Calculated properties

Formula & System & Functional & Remark & Result \\
\hline
HfO2(001) (monoclinic, clean surface) & ordered monolayer of the sulfonic acid C6H6O3S (R-SO3H → RSO3* + H*, R = phenyl, H* on a surface anion), 2-molecule cell, 2.53 molecules/nm² & rev-vdW-DF2 & this kind of calculation missed its lab check; such tilts were far too large; includes a rearrangement of the surface & mean tilt of the tails from the surface normal 56.5 degrees \\
GaN(0001), with three F for every four top Ga atoms, after adsorbing 1.9 HF per nm² & removal of one surface atom as GaF3(g), 1.05 nm² cell & rev-vdW-DF2//r²SCAN+rVV10 & not checked against measurements; a rebuilt layer, which a real surface needn't reach; an upper bound; the polar slab has an unscreened field & removal energy (at the easiest site found, with any ligands taken from the surface) 4.43 eV \\
corundum (alumina) & F substitutional on O paired with a C substitutional on Al, charge +3, spin 1/2, about C1 symmetry, nucleus: Al with 5 O at 1.81 to 2.00 Å, 2.0 Å from the atom with the most spin & HSE & the isotropic part lacks core polarization & isotropic ²⁷Al hyperfine coupling a -12.6 MHz; axial ²⁷Al hyperfine coupling b (A∥ = a + 2b) 0.95 MHz \\
gas-phase reaction Ga(Me-amd)3 → Ga(Me-amd)2 + Me-amd & Me-amd: N,N'-dimethylacetamidinato & a collision-limit estimate on r²SCAN-D4//PBE0-D3(BJ) & not checked against measurements & log10 of an upper bound on the high-pressure rate constant in s⁻¹ (200 °C) -15.9; log10 of an upper bound on the high-pressure rate constant in s⁻¹ (300 °C) -9.4; log10 of an upper bound on the high-pressure rate constant in s⁻¹ (400 °C) -4.9 \\